Computed values

According to r2SCAN, Hf₂NiP₂ (hafnium nickel phosphide) in P6₃/mmc has a mismatch between the filled Ni d states and copper's of 0.38 eV.
According to r2SCAN, MgNiB (magnesium nickel boride) in P6₂22 has a mismatch between the filled Ni d states and copper's of 0.31 eV.
At the r2SCAN level, NbNiAs₂ (niobium nickel arsenide) in Pnma shows a mismatch between the filled Ni d states and copper's of 0.58 eV.
According to r2SCAN, Ni₂SnTe (nickel tin telluride) in P6̄m2 has a mismatch between the filled Ni d states and copper's of 0.93 eV.
At the r2SCAN level, Ni₂SiAs in P2₁/m shows a mismatch between the filled Ni d states and copper's of 0.40 eV.
According to r2SCAN, the Ni-Nb-Sn compound Ni₂NbSn in Fm3̄m has a mismatch between the filled Ni d states and copper's of 0.75 eV.